DFT results

Ca3CrN3(001) (Cmcm), film thickness 12.5 Å | PBEsol+DMFT | maximum PM-phase persistent d-shell moment 1.642 μ_B | highest instantaneous on-site magnetic moment of the d electrons 2.241 μ_B
InGa3TeSe3 (P3m1) | PBEsol+D3(BJ) | theoretical widest DOS gap near the Fermi level EF 0.364 eV | theoretical gap between the highest occupied and lowest unoccupied levels 0.364 eV
AlTe (aluminium monotelluride) (C2/m), freestanding sheet, 1 ML | vdW-DF-cx | electron affinity (EA) 3.0 eV
Fe2Pd3Ni, (100) film, about 12 Å thick ({112} on the underlying tetragonal axes), with Mn for the outermost Fe | HSE | electron work function 4.1 eV
NaSr4Ta3O12 (Im-3m) | MACE-MPA-0 (machine-learned potential) | K0 129 GPa
Fr4K2I5Cl (P-3m1) | r²SCAN | stiffness matrix element C44 9.39 GPa | mixing energy relative to Fr2KI3 and Fr2KCl3 in the P-3m1 structure 13.30 meV/atom | Poisson's ratio νH in the Hill approximation 0.320 | polycrystalline longitudinal elastic wave velocity vl 1.935 km/s | transverse wave speed cT in a polycrystalline solid 0.995 km/s | θD from the mean sound velocity 88.39 K
α-SnSe (Pnma), Al substituting for Sn, 1 in 16 | HSE | theoretical widest DOS gap near the Fermi level EF 0.797 eV | theoretical gap between the highest occupied and lowest unoccupied levels 0.000 eV; vs measured: undoped SnSe (layered orthorhombic, Pnma): band gap = 0.86 eV (298 K)
Zr3TiSi4O16 (C2) | GGA-PBEsol (remark: doubtful: it relaxed to a cell whose proportions differ from the given one's by over 8%) | heat of formation -3.1 eV/atom
ordered In0.75Ga0.25Sb (C2), V_{Sb}⁰ center (site 2 of 2), supercell size: 24 atoms | r²SCAN | average outward displacement of the defect's nearest neighbors 0.134 Å | maximum host-atom displacement Δr_max 0.475 Å
Hf3Rh2Al3 (P-62m) | r²SCAN+D3(BJ)+SOC | DOS within ~0.4 eV of EF 0.449 states/eV per atom
PbC2N2S2 (C2/c), N_{S}⁰ center, supercell size: 28 atoms | r²SCAN | total spin moment per cell 1 μ_B | largest local magnetic moment (spin contribution) 0.275 μ_B
IrPtGe2 (P21/m), (010) surface, 7.4 Å film | v2-sregTM | electron work function 4.8 eV
KSn2I5 (Fmmm), In_{Sn} center, site fraction 1/8 | r²SCAN (remark: doubtful: the cells may differ in a second way, such as a distortion that only some of them made, so their differences needn't come from the stated change) | a-axis lattice constant 12.84 Å | cell parameter along the b axis 12.75 Å
Cd4Hg2S3Te3 (P1), neutral Cd vacancy (site 1 of 4), 24-atom cell, from the pure elements | r²SCAN (remark: doubtful) | defect formation energy 2.8 eV
BaRh6Ge4 (P-6m2), neutral Rh vacancy (5-fold site), 33-atom cell | HSE | DOS within ~0.4 eV of EF 0.282 states/eV per atom
Ta2NbIn2Se6(10-11) (R32), film thickness 5.1 Å | HSE (remark: doubtful: it includes the strain energy of another functional's geometry) | specific surface energy 0.7 J m-2